DFT results

| Formula | System | Method | Remark | Result |
|---|---|---|---|---|
| amorphous HfO2 with 6.7 OH per nm² | reaction [C2H5O]* + Hf(NEtMe)4 → NEtMe* + [C2H5O]Hf(NEtMe)3 (Hf(NEtMe)4 = tetrakis(ethylmethylamido)hafnium) at a full inhibitor layer of ethanol (bound by EtOH + OH* → C2H5O* + H2O; 5.9 per nm²), 1.19 nm² cell, gas at 10 Pa | transition-state theory on r2SCAN+rVV10 | not checked against measurements; crowded by its periodic images; from a constrained structure, not a true saddle; one patch of a glass that a learned potential made; with estimated vibrations | log10 of the net rate per site in s⁻¹, ignoring competing reactions (150 °C) -31.3; log10 of the net rate per site in s⁻¹, ignoring competing reactions (250 °C) -26.7; log10 of the net rate per site in s⁻¹, ignoring competing reactions (350 °C) -23.5 |
| pristine TiN(100) | reaction Ru(cymene)(chd) → Ru(chd)* + cymene* (Ru(cymene)(chd) = (1,3-cyclohexadiene)(p-cymene)ruthenium) at a full inhibitor layer of aniline (bound by aniline → C6H6N* + ½ H2; 4.5 per nm²), less one molecule per cell,, 1.78 nm² cell | r2SCAN+rVV10 | not checked against measurements; from a constrained structure, not a true saddle; its electronic state is in doubt; the inhibitors move aside, over an unknown barrier | activation barrier (from the adsorbed state) 5.41 eV |